Crystal; Symmetry; System; Theory; Remark; Oxygen 1s core-electron binding energy minus its value at the same site in the defect-free lattice [eV]; O 1s BE shift referenced to the mean over O sites in the pristine host [eV]
monoclinic IGZO; P2/m; substitutional Y impurity at the Ga site (YGa), Ga and Zn ordered in rows, charge 0, atom: O with 1 Ga at 1.86 Å, 2 Zn at 1.95 to 2.29 Å and 1 Y at 2.14 Å, 2.1 Å from the defect; PBEsol ΔSCF on r2SCAN geometries; such values missed their lab check; -0.29; -0.03